DFT results

LaMg14Al [P-6m2] by DFT (r2SCAN) => interband imaginary permittivity ε″ at 0.5 eV 167, interband imaginary permittivity ε″ at 0.75 eV 111, interband imaginary permittivity ε″ at 1 eV 78, interband imaginary permittivity ε″ at 1.25 eV 48, interband imaginary permittivity ε″ at 1.5 eV 34, interband imaginary permittivity ε″ at 2 eV 18
Rb3Dy3NpS8 [R-3m], recoil-free γ-ray resonance absorption by neptunium-237 by r2SCAN+rVV10 => Np Mössbauer isomer shift with respect to NpAl2 -5 mm/s
KAl2(PO4)2(OH)·4H2O [Pba2] by r2SCAN+rVV10 => occupation n_3p per K atom 6.0, occupied K 3p band center relative to the valence band maximum -10.81 eV, occupation n_3p per Al atom 0.7, occupied Al 3p band center relative to the valence band maximum -4.97 eV, occupation n_1s per H atom 0.4, occupied H 1s band center relative to the valence band maximum -7.04 eV
ScPtSi3 [P2/m] by DFT (r2SCAN) => second-order elastic constant C44 56.4 GPa, second-order elastic constant C55 75.5 GPa, second-order elastic constant C66 54.7 GPa, second-order elastic constant C15 -13.4 GPa, second-order elastic constant C25 10.9 GPa, second-order elastic constant C35 -8.9 GPa
Rb4LiZn3F12 [Im-3m] by DFT (r2SCAN) => magnetic moment 0.1 μ_B/atom
Zr2Ni3AuAl2 [P3m1] by DFT (r2SCAN) => formation energy from the elements -0.6 eV per atom
Ca8GaGe2 [C2/m] by DFT (r2SCAN) => distance between the nearest calcium and germanium atoms 3.00 Å, distance between the nearest calcium and gallium atoms 3.09 Å
Hg(SeH)I [R3m] by r2SCAN+rVV10 => formation energy from the elements -0.1 eV per atom